Cs2HgFeBr6 (I4/mmm, No. 139) | r²SCAN+U+rVV10 | saturation magnetization 0.14 T
Pt2Ga3 (P-3m1) | r²SCAN | optical dielectric constant (real part, 633 nm) 7.3 | ε_2 at 633 nm 18